r2SCAN+U gives a neutral oxygen-site vacancy in Sr3ZnCoO6 (space group C2/c, No. 15) (8f (0.07, 0.34, 0.04), under oxygen-rich growth conditions) a change in net magnetic moment of 2 μ_B.